a mean-field microkinetic model on rev-vdW-DF2 (worse than guessing on published processes) run on thermal ALD of Cu on Cu(111) from [Cu(Me-amd)]2, then N2O, doses: 10 Pa for 2 s then 100 Pa for 10 s, with 5 s purges, Me-amd: N,N'-dimethylacetamidinate (remark: this model missed its lab check; the precursor already loosens a ligand as it lands; the model has no sink for the precursor's carbon, so any that stays limits growth; saturation is unsure, as dense layers rebuild the surface; unlimited, CVD-like growth from an endless supply of gas, with solid C favoured) finished: net per-cycle Cu growth at 400 °C = 240000 atoms/nm²